Computed values

V2InC (space group No. 194); DFT-r2SCAN; formation enthalpy -0.44 eV/atom
MgZr2Ni2 (space group P4/mbm), compare: mixture; PBE against the same mixture; formation energy from competing phases (GGA-PBE) -13 meV per atom
CsLiSe (space group No. 129); HSEsol; cell volume per atom 28.0 Å^3/atom
MnTaTe4 (space group P-3m1); r²SCAN+rVV10; cell volume per atom 27.3 Å^3/atom
CuNi2O4 (space group No. 227); DFT-r2SCAN; largest atom-resolved magnetic moment 0.82 Bohr magnetons; magnetic polarization J 0.17 T; abs(P(E_F)) 100 %
KNb4O6 (space group P4/mmm); DFT-r2SCAN; net spin moment 0.00 μ_B/atom
NiV3S6 (space group No. 12), double counting: fixed, kelvin: 600; PBEsol+DMFT at 600 K with a fixed double counting, paramagnetic; paramagnetic DMFT band gap 0.0 eV; m*/m_DFT from DMFT 2.0; DMFT electronic specific heat coefficient per formula unit 60.9 mJ/(mol K²); maximum persistent local magnetic moment along one axis in the paramagnetic state (DMFT) 0.9 Bohr magnetons; largest equal-time local moment ⟨m_z²⟩^(1/2) from dynamical mean-field theory (DMFT) 2.02 Bohr magnetons
LaSeI (space group R-3m); DFT-HSE06; calculated VBM–CBM gap 3.29 eV
CuGaGeS4 (space group I-4); r²SCANh; cell volume per atom 20.4 Å^3/atom
Tl2NiSbO5 (space group No. 1); DFT-r2SCAN; net spin moment 0.00 μ_B/atom
Hf5Sn2S12 (space group No. 10); DFT-PBE; calculated VBM–CBM gap 0.42 eV
TaV2AsO8 (space group Imm2); DFT-r2SCAN; cell volume per atom 10.3 Å^3/atom